Calculated properties

gamma-Ni$_{2}$SiO$_{4}$
functional: PBEsol+SOC
total magnetic moment per atom: 0.57 μB per atom